DFT results

At the DFT-PBEsol level, K4SrSe2I2 (P4/mmm, #123) shows a volume of 45.3 Å³ per atom.